First-principles data

trigonal Zr$_{3}$Se$_{2}$Te$_{4}$ [P$\bar{3}$m1, no. 164], -2.25% (0001) biaxial strain by HSE06+D3(BJ) -> cell volume per atom 25.5 Å^3/atom
rhombohedral RuNi$_{2}$Si$_{4}$ [R$\bar{3}$m, no. 166] by SCAN+rVV10 -> cell volume per atom 13.1 Å^3/atom
orthorhombic W$_{2}$Co$_{3}$PtNi$_{2}$ [Pmm2, no. 25], under uniaxial strain of +1.5% in the [001] direction by DFT (r2SCAN) -> a 3.476 Å, cell length b 5.252 Å, c-axis length 5.330 Å, crystallographic density D$_{x}$ 14.62 g/cc, mean distance to the closest neighbouring atom 2.500 Å, minimum first-shell coordination distance d$_{min}$ of Co 2.464 Å
monoclinic C$_{8}$H$_{12}$ [C2/c, no. 15], at 2 GPa by HSE06+D3(BJ) (remark: doubtful) -> average electron effective mass 1.21 m0
tetragonal MoCo$_{2}$Pt [P4/mmm, no. 123] by DFT (r2SCAN) -> density of electronic states g(E) within roughly 0.2 eV on either side of the Fermi level 0.884 states/eV per atom, mean magnitude of the group velocity on the Fermi surface 3.223 10⁵ m/s, spin polarization near E$_{F}$ 48.10 %, Voigt–Reuss–Hill shear modulus 112.7 GPa, Hill-averaged Young's modulus 290.6 GPa, elastic stiffness coefficient c$_{11}$ 383.7 GPa
Y3AuIn5 [P-62m] by DFT (r2SCAN) -> elastic stiffness coefficient c$_{33}$ 119.3 GPa, elastic stiffness coefficient c$_{44}$ 52.21 GPa, Poisson's ratio (Voigt–Reuss–Hill average) 0.286, v$_{L}$ (polycrystal) 3.867 km s⁻¹, isotropic aggregate V$_{S}$ 2.117 km s⁻¹, Debye temperature from elastic constants 241.7 K
trigonal Cd$_{3}$ZnSeTe$_{3}$ [P3m1, no. 156] by Stillinger-Weber (force field) -> cell volume per atom 30.9 Å^3/atom
orthorhombic Ti$_{2}$Ag [Cmmm, no. 65] by DFT-PBEsol -> crystallographic density D$_{x}$ 6.851 g/cc, mean distance to the closest neighbouring atom 2.811 Å, a 3.970 Å, cell length b 12.03 Å, c-axis length 4.135 Å